First-principles data

Formula  Case  Functional  Average DOS within approximately ±0.4 eV of the Fermi level [states/eV per atom]
cubic TiAl3  Hg at the Al position (Hg_Al), 1 of 24 replaced  LDA  0.546